Stillinger-Weber (force field) gives Cd5Hg3Se4Te4 in R3m a bulk elastic modulus of 47 GPa.
DFT (PBEsol) predicts that Lu4SiGe3O14 in R-3m has a bulk elastic modulus of 221 GPa.
DFT (PBEsol) predicts that Gd5ScTeO12 in P1 has a bulk elastic modulus of 145 GPa.
AM05 gives Ni2Si3 in P63/mmc a bulk elastic modulus of 176 GPa.
SevenNet-l3i5 (machine-learned potential) gives HfCuSn in P4/nmm (remark: doubtful: it relaxed to a cell whose proportions differ from the given one's by over 8%) a bulk elastic modulus of 96 GPa.
MACE-MPA-0 (machine-learned potential) predicts that TaSi3C4 in P3m1 has a bulk elastic modulus of 199 GPa.
MACE-MPA-0 (machine-learned potential) gives HfNbN in Pmn21 a bulk elastic modulus of 218 GPa.
DFT (PBEsol) predicts that Ca2AgY in P4mm has a bulk elastic modulus of 31 GPa.
DFT (PBEsol) gives TiRhNiAl in F-43m a bulk elastic modulus of 195 GPa.
PET-MAD-S 1.6 (machine-learned potential) predicts that CsScBiH in P3m1 has a bulk elastic modulus of 21 GPa.
DFT (PBEsol) gives LiAuH2 in R-3m a bulk elastic modulus of 43 GPa.
DFT (PBEsol) gives Al4NP2As in Amm2 a bulk elastic modulus of 91 GPa.
PET-MAD-S 1.6 (machine-learned potential) predicts that Cs3ScF6 in I4/m has a bulk elastic modulus of 33 GPa.
PET-OMat-S (machine-learned potential) predicts that CsNa2Au3 in P4/mmm has a bulk elastic modulus of 19 GPa.
HSE06 hybrid DFT predicts that ZrAuCuIn in F-43m has a bulk elastic modulus of 130 GPa.
PET-OMAD-S (machine-learned potential) gives Mg2La2CuAgP4 in Cm a bulk elastic modulus of 76 GPa.
DFT (PBEsol) predicts that Ni3Al2Si in P4/mmm has a bulk elastic modulus of 184 GPa.
MACE-MPA-0 (machine-learned potential) predicts that Mg5Co in P4/mmm (remark: doubtful: it relaxed to a cell whose proportions differ from the given one's by over 8%) has a bulk elastic modulus of 45 GPa.
HISS gives CrZnAl2 in I-4m2 (remark: doubtful: a missing or small moment may come from starting with too little spin, or none) a bulk elastic modulus of 141 GPa.
DFT (PBEsol) predicts that Sc5C in R-3m has a bulk elastic modulus of 66 GPa.
PET-OMat-S (machine-learned potential) predicts that Ir2PtCuAl2 in C2 has a bulk elastic modulus of 206 GPa.
DFT (PBEsol) gives MgNiIn in I4mm a bulk elastic modulus of 79 GPa.
DFT (PBEsol) predicts that half-Heusler LiAlSi has a bulk elastic modulus of 66 GPa.
PET-OMat-S (machine-learned potential) predicts that TiMo6 in R-3m has a bulk elastic modulus of 230 GPa.